Calculated properties

r²SCAN+rVV10 gives TaMoS₄ [Pm] a theoretical electronic band gap of 0.00 eV.
DD-RSH-CAM with spin-orbit coupling predicts that Cs₂NaGaAs₂ [Ibam] has a theoretical electronic band gap of 2.11 eV.
HSE06 predicts that TlFeF4 [P4/mmm] has a theoretical electronic band gap of 4.56 eV.
HSE06 predicts that rubidium perrhenate (RbReO₄) [I4₁/amd] has a theoretical electronic band gap of 5.74 eV.
GW (G₀W₀@r²SCAN) gives Li2CN2 [I4/mmm] a theoretical electronic band gap of 6.39 eV.
HSE06 predicts that SiCH₂Cl₂ [Cc] has a theoretical electronic band gap of 7.00 eV.
HSE06 predicts that calcite-type zinc carbonate has a theoretical electronic band gap of 5.80 eV.
HSE06+D3 gives YCuOSe [P4/nmm] a theoretical electronic band gap of 2.66 eV. In experiments on YCuOSe (P4/nmm), the optical gap is 2.58 eV (polycrystal, bulk).
HSE06 gives BiSbS2I2 [P21/m] a theoretical electronic band gap of 2.21 eV.
r2SCAN predicts that Ti₃WRu₄ [Im3̄m] has a theoretical electronic band gap of 0.00 eV.
r²SCAN+D4 gives TaNbO₅ [P1̄] a theoretical electronic band gap of 3.33 eV.
DD-RSH-CAM gives lithium thiophosphate (Li₃PS₄) [R3m] a theoretical electronic band gap of 3.84 eV.
HSE06 gives LiB₂CN [Pbcm] a theoretical electronic band gap of 2.54 eV.
DD-RSH-CAM with spin-orbit coupling gives CsLaO₂ [P6₃/mmc] a theoretical electronic band gap of 5.50 eV.
HSE06 predicts that lithium zinc phosphate (LiZnPO₄) [R3] has a theoretical electronic band gap of 6.30 eV.
HSE06 predicts that sodium indate (NaInO₂) [R3̄m] has a theoretical electronic band gap of 3.59 eV. Experimentally, NaInO2 (R-3m) has a band gap of 3.9 eV (powder).
DD-r²SCANH with spin-orbit coupling predicts that rock-salt CsH [Fm-3m] has a theoretical electronic band gap of 4.62 eV. Experimentally, CsH (Fm-3m) has a band gap of 4.4 eV (at zero pressure).
HSE06 gives CuTe₂Br [P2₁/c] a theoretical electronic band gap of 1.29 eV. When CuTe2Br (P21/c) is measured, the optical gap is 1.2 eV (single crystal, 298 K, spectral reflectance).
HSE06 gives BaIn₂PoO₆ [R3] a theoretical electronic band gap of 4.26 eV.
HSE06 gives CaFeO₂ [P4̄m2] a theoretical electronic band gap of 2.14 eV.
HSE06 predicts that Zr₂CoIrBi₂ [I4̄2d] has a theoretical electronic band gap of 1.22 eV.
r²SCAN+rVV10 gives Sc4OSe5 [C2/m] a theoretical electronic band gap of 0.78 eV.
HSE06 predicts that LiMnN [P4/nmm] has a theoretical electronic band gap of 1.95 eV.
PBEsol gives LiBeSb [P6₃mc] a theoretical electronic band gap of 0.81 eV.